Simulation summary

formula  space group  method  absorption of a small sphere in water (400 to 700 nm) [μm²/μm³]  absorption of a small sphere in water (700 to 1350 nm) [μm²/μm³]
Ba-Y-In-Bi compound Ba2YIn2Bi4  C2/m  r²SCAN+rVV10  12  5.6
Ti2Ni2Pt2ZnAl  P-4m2  r²SCAN  12  7.0
ZrTiNi2  Amm2  r²SCAN  12  4.7
Hf-Ta-Mn-Fe compound HfTaMnFe  F-43m  r²SCAN  7.4  3.3
lanthanum iridium zinc germanide (La2Ir3ZnGe4)  P-4m2  r²SCAN  21  6.1
Ba-Y-Au compound BaYAu  P4/nmm  r²SCAN  26  6.4
strontium iron carbide (SrFeC)  P4/nmm  r²SCAN+rVV10  28  7.9
SrPtCuSb2  P4/nmm  r²SCAN  17  9.6